BrCu, freestanding sheet by PBE => calculated minimum direct band gap 1.690 eV
SrPbTi2O6 in Pmm2, at 16 GPa by mBJ (remark: doubtful) => harmonic mean of the directional hole effective masses 0.943 m₀
CdMgS4Zn2 in P3m1, trigonal, +3% uniaxial strain along [0001], other dimensions held by MACE-MPA-0 (machine-learned potential) => E_strain 6.773 meV per atom, uniaxial tensile stress (negative in compression) 3.168 GPa
w-AlN, on the lattice of GaN by HSE06 => calculated minimum direct band gap 4.966 eV [measured: unstrained AlN (2H, P63mc): band gap = 6.2 eV (direct)]